DFT results

| Compound | System | Method | Remark | Result |
|---|---|---|---|---|
| amorphous Si₃N₄ with surface densities of 4.3 NH₂ and 4.3 NH per nm² | reaction NH2* + ethanedithiol → C2H5S2* + NH3 (ethanedithiol = 1,2-ethanedithiol), 1.16 nm² surface unit cell | rev-vdW-DF2//r2SCAN+rVV10 | r2SCAN+rVV10 missed its lab check on barriers; a higher saddle may lie on the way; its edge-sharing tetrahedra may be unusually reactive; one patch of a glass that a learned potential made; the saddle covers only part of the step; the slab has a lower form | activation barrier (from the adsorbed state) 0.83 eV; transition-state energy (relative to the separated reactants) 0.09 eV |
| Si(110) with H termination away from the reaction site | reaction Br* + H* → HBr(g) (recombinative desorption) at two bonded surface atoms (Si-Br and Ge-H), surface cell area 1.25 nm² | RPBE//r2SCAN+rVV10 | r2SCAN+rVV10 missed its lab check on barriers | activation barrier 2.10 eV; reverse barrier (from the adsorbed products) 0.03 eV; overall barrier (largest rise from any state to a later one, desorption included) 2.10 eV |
| bare W(110) surface | reaction Ru(PhEt)(Et-chd) → Ru(PhEt)* + Et-chd* (Ru(PhEt)(Et-chd) = (1-ethyl-1,4-cyclohexadiene)(ethylbenzene)ruthenium), 1.13 nm² surface unit cell | rev-vdW-DF2//r2SCAN+rVV10 | r2SCAN+rVV10 missed its lab check on barriers; crowded by its periodic images; from a constrained structure, not a true saddle; the adsorbed molecule has a nearly broken bond | activation barrier (from the adsorbed state) 0.76 eV |
| bare rutile TiO2(110) | etch step Cl2(g) → Cl (on 1 O) + Cl (on 1 Ti) (Cl2 breaking its Cl-Cl bond), 1.15 nm² cell | ωB97M-V//r2SCAN+rVV10 | not checked against measurements; sensitive to the slab's thickness | activation barrier (from the adsorbed state) 1.19 eV; transition-state energy (relative to the separated reactants) 0.61 eV; reverse barrier 1.32 eV; overall barrier (largest rise from any state to a later one) 1.19 eV |
| Mo(110) with 3.6 F per nm² on its terrace | etch step *MoOF3 + *F → MoOF4(g) (the Mo is an adatom, and takes F from the terrace), 1.12 nm² cell | RPBE//r2SCAN+rVV10 | not checked against measurements; a lower path may exist; other bonds change too; the saddle may be that of another motion | activation barrier 1.19 eV; reverse barrier (from the adsorbed products) 0.91 eV; overall barrier (largest rise from any state to a later one, desorption included) 2.44 eV |
| otherwise clean GaAs(111)A-2×2 | reaction H* + H* → H2(g) (recombinative desorption) at two bonded surface atoms (Ga-H and As-H), surface cell area 1.66 nm² | RPBE//r2SCAN+rVV10 | r2SCAN+rVV10 missed its lab check on barriers; a higher saddle may lie on the way | activation barrier 1.23 eV; reverse barrier (from the adsorbed products) 1.64 eV |
| bare TiN(100) | reaction [CH3O]* + Mo(NtBu)2(NMe2)2 → NMe2* + [CH3O]Mo(NtBu)2(NMe2) (Mo(NtBu)2(NMe2)2 = bis(tert-butylimido)bis(dimethylamido)molybdenum) at a full inhibitor layer of trimethoxy(propyl)silane (bound by Si(nPr)(OMe)3 → SiC5H13O2* + CH3O*; 1.7 per nm²), 1.78 nm² cell | r2SCAN+rVV10 | not checked against measurements; a higher saddle may lie on the way; an unconfirmed saddle; its electronic state is in doubt | activation barrier (from the adsorbed state) 1.82 eV |
| clean Si(111)-(2×2) with adatoms | reaction PH3(g) → PH2* + H* (dissociative adsorption; PH2 goes to the Si rest atom and H to the Si adatom) at an adatom and the nearest rest atom (bare Si and bare Si), surface cell area 1.54 nm² | rev-vdW-DF2//r2SCAN+rVV10 | r2SCAN+rVV10 missed its lab check on barriers; the path was followed in a higher electronic state; the surface has already gained unpaired spins | activation barrier (from the adsorbed state) 0.09 eV |
| hydroxylated (0001) surface of wurtzite-type ZnO, bearing 5.6 bridging OH groups per square nanometre | reaction O-H* + GaMe3 → O-GaMe2* + CH4 (first ligand exchange), surface cell area 1.08 nm² | HSE06-D3(BJ)//r2SCAN+rVV10 | r2SCAN+rVV10 missed its lab check on barriers; a more strongly bound state lies off this path; the polar slab has an unscreened field | activation barrier (from the adsorbed state) 1.25 eV |
| InF₃ surface with (011̄2) orientation | ligand transfer F* + BCl3 → Cl* + BFCl2, which hands Cl to a top In atom (originally bonded to 6 F), surface unit cell of 1.17 nm² | RPBE//r2SCAN+rVV10 | r2SCAN+rVV10 missed its lab check on barriers; a lower path may exist; the saddle may be that of another motion | activation barrier (from the adsorbed state) 0.03 eV; transition-state energy (relative to the separated reactants) 0.36 eV; reverse barrier (from an intermediate) 0.88 eV; overall barrier (largest rise from any state to a later one, desorption included) 0.36 eV |
| AlN(101̄0) with OH on every surface Al and H on every surface N, one per atom | reaction O-H* + SiMe3(NMe2) → O-SiMe3* + HNMe2 (first ligand exchange), surface cell area 0.93 nm² | r2SCAN+rVV10 | this method missed its lab check on barriers | activation barrier (from the adsorbed state) 0.97 eV; transition-state energy (relative to the separated reactants) 0.22 eV; reverse barrier (from the adsorbed products) 1.47 eV; overall barrier (largest rise from any state to a later one, desorption included) 0.97 eV |
| Cu₂O(100) with a bridging OH density of 5.6 nm⁻², as a model of the native oxide on Cu | reaction O-H* + Ru(chd)(CO)3 → O-Ru(CO)3(chd·H)* (Ru(chd)(CO)3 = tricarbonyl(1,3-cyclohexadiene)ruthenium), 1.43 nm² surface unit cell | r2SCAN+rVV10 | this method missed its lab check on barriers; a lower path may exist | activation barrier (from the adsorbed state) 1.45 eV; transition-state energy (relative to the separated reactants) 0.66 eV |